Calculated properties

HSE06 gives FeMn3Se5 in P1 a maximum magnetic moment on an individual atom of 4.34 μ_B and a saturation magnetization of 0.45 T.
GGA-PBE predicts that MnY2AgO6 in P21/c has a D_calc of 6.06 g cm⁻³, a decomposition energy (negative if stable) of 95 meV per atom and a cohesive energy per atom of 5.63 eV per atom.